DFT results

At the r2SCAN+D3(BJ)-ATM level, ScCu4Al (F-43m, cubic) shows an electronic DOS in a window of about ±0.4 eV centered on the Fermi energy of 0.247 states/eV per atom.